CsVCl<sub>6</sub> (F-43m, No. 216) was studied in MS-B86bl, where its energy relative to the R-3m phase equals -15.71 meV atom⁻¹.

rock-salt YN (Fm-3m) (+0.75% uniaxial strain along [001]) was studied in GW (G0W0 from HSE06), where its calculated electronic band gap equals 1.1 eV. In experiments on unstrained YN (Fm-3m), the band gap is 1.5 eV.

Sr<sub>2</sub>BiNbO<sub>6</sub> (C2/m, No. 12) was studied in SevenNet-0 (machine-learned potential), where its bulk modulus B equals 126 GPa.

Within rev-vdW-DF2, V<sub>2</sub>Se (P4/nmm, No. 129) (uniaxially strained by +1.6% along [001]) is found to have a near-Fermi-level density of states (DOS, window half-width ≈ 0.2 eV) of 0.852 states/eV per atom, an E<sub>strained</sub> − E<sub>unstrained</sub> of 0.855 meV atom⁻¹ and a uniaxial tensile stress (negative in compression) of 1.018 GPa.

Rb<sub>3</sub>OsS<sub>4</sub> (I4/mmm, No. 139) was studied in DFT-r2SCAN, where its volume equals 30 A^3/atom.

Within MS1, CoCu<sub>3</sub>C<sub>6</sub>N<sub>6</sub> (P-31m, No. 162) is found to have a m<sub>h</sub>* (harmonic average over directions) of 1.903 mₑ.

In<sub>2</sub>Cu<sub>3</sub> (R-3m, No. 166) was studied in PET-OMat-S (machine-learned potential), where its lowest optical-branch frequency at the BZ center (negative for an imaginary mode) equals 45.83 1/cm.

Ru (Im-3m) was studied in DFT-HSE06, where its calculated electronic band gap equals 0.0 eV. Measurements on Ru (hexagonal, P63/mmc) find a band gap of 0 eV (a metal, no gap).

Within DFT-r2SCAN, La<sub>2</sub>Rh<sub>4</sub>PdAs<sub>3</sub> (P-4m2, No. 115) is found to have a calculated electronic band gap of 0.0 eV.

MoInO<sub>2</sub> (R-3m, No. 166) was studied in PET-MAD-S 1.6 (machine-learned potential) (remark: without LO-TO splitting), where its ω<sub>max</sub>(Γ) equals 597 1/cm.

Within DFT-HSE06, Ni<sub>3</sub>Pt<sub>5</sub>Si<sub>4</sub> (I-42m, No. 121) (I-42m ordering, 58% unlike pairs) is found to have a calculated electronic band gap of 0.0 eV.

Within DFT-PBEsol, HgMoIr2 (P4/mmm) is found to have a near-Fermi-level density of states (DOS, window half-width ≈ 0.2 eV) of 0.543 states/eV per atom, a mean Fermi velocity ⟨v<sub>F</sub>⟩ of 6.240 10⁵ m/s, a G<sub>VRH</sub> of 100.3 GPa, an E<sub>VRH</sub> of 264.4 GPa, a C<sub>11</sub> of 465.4 GPa and a C<sub>12</sub> of 114.2 GPa.

Within DFT-r2SCAN, RuCo<sub>2</sub>NiGe<sub>2</sub> (P3m1, No. 156) (remark: doubtful) is found to have a volume of 12 A^3/atom.

Ge<sub>2</sub>SiN<sub>4</sub> (I-42d, No. 122) (uniaxial strain ∥ [001]: +2%, transverse dimensions constant) was studied in DFT-HSE06, where its average nearest-neighbor distance equals 1.778 Å, its shortest Ge–neighbor distance in the first coordination shell equals 1.850 Å and its maximum first-shell bond length around germanium equals 1.855 Å.

MnPt<sub>3</sub> (P4/mmm, No. 123) (+2.4% equibiaxial strain in (001)) was studied in AM05, where its near-Fermi-level density of states (DOS, window half-width ≈ 0.4 eV) equals 0.907 states/eV per atom and its highest spin moment of any atom equals 3.389 μ_B. When unstrained MnPt3 (phase not stated) is measured, the ordered moment is 3.6 μB (for Mn, 77 K, atomically ordered).

Na<sub>3</sub>AuS<sub>2</sub> (R32, No. 155) was studied in DFT (LDA), where its m<sub>h</sub>* (harmonic average over directions) equals 1.456 mₑ.

Within DFT-HSE06, ordered Cd<sub>0.25</sub>Mg<sub>0.75</sub>Te (Pmm2, No. 25) is found to have a unit-cell parameter a of 4.590 Å, a unit-cell edge length b of 9.170 Å, a c-axis lattice parameter of 6.481 Å, a volumetric mass density of 4.236 g/cm³ and an average nearest-neighbor distance of 2.801 Å.

Pd₃TeSSe₄ (P3m1) was studied in r2SCAN+rVV10, where its volume equals 20 A^3/atom.

ZrNb (Pmm2, No. 25) (using the TaNb cell parameters) was studied in AM05, where its near-Fermi-level density of states (DOS, window half-width ≈ 0.2 eV) equals 1.567 states/eV per atom.

Within DFT-r2SCAN, Ti<sub>2</sub>MoGe<sub>6</sub> (C222, No. 21) (-0.5% equibiaxial strain in (001)) is found to have a maximum first-shell bond length around molybdenum of 2.820 Å and a strain along the (001) plane normal of 0.165 %.

Within DFT-r2SCAN, Ag<sub>10</sub>Te<sub>4</sub>SeS (C2, No. 5) (external pressure of 4.5 GPa) is found to have a volume of 23 A^3/atom.

TaAu<sub>5</sub> (P4/mmm, No. 123) (uniaxially strained by +0.75% along [100]) was studied in DFT (LDA), where its near-Fermi-level density of states (DOS, window half-width ≈ 0.2 eV) equals 0.462 states/eV per atom, its E<sub>strained</sub> − E<sub>unstrained</sub> equals 0.367 meV atom⁻¹ and its uniaxial tensile stress (negative in compression) equals 1.017 GPa.

Within DFT-HSE06, Cs4KCuO2S (P4/mmm) is found to have a calculated electronic band gap of 2.2 eV.

CaRh<sub>2</sub>O<sub>6</sub> (P-31m, No. 162) was studied in DFT-PBEsol, where its net magnetization equals 0.2 μB/atom.